DFT results

Sr2BiSbO6 (#148), pressurized to 12 GPa by rSCAN -> reciprocal of the direction-averaged inverse hole effective mass 1.030 mₑ
KNaLiAu3P2 (#160) by DFT-r2SCAN -> calculated direct band gap 0.701 eV
ordered Mg0.5Zn0.5SnP2O8 (#12), +3% isotropic strain within the (001) plane by DFT-PBEsol -> average volume per atom 12.1 Å³/atom
RbMg4Sb3 (P4/mmm), -0.5% uniaxial strain along [001] by r2SCAN+D4 -> average volume per atom 30.8 Å³/atom